Lu5Ir2 (space group C2/c), (001) surface, 3.5 Å film by HSE06 hybrid DFT => calculated band gap Eg 0.00 eV
NbMo2Al8, (100) film, about 14 Å thick (on the ordered crystal's own axes), with Ti for the outermost Al by HISS => calculated band gap Eg 0.00 eV